Simulation summary

When Al5Ti3 (Pmmm, #47) is calculated with EAM (force field), the average volume per atom is 17.2 Å^3/atom.
When Bi2GeSnTe5 (R3m, #160) is calculated with rev-vdW-DF2, the average volume per atom is 33.1 Å^3/atom.
When HfN3Ti2 (P-3m1, #164) is calculated with DFT (PBEsol), the average volume per atom is 10.0 Å^3/atom.
When AsGe2Sn (Pmm2, #25) (external pressure of 4 GPa) is calculated with DFT (PBEsol), the average volume per atom is 19.8 Å^3/atom.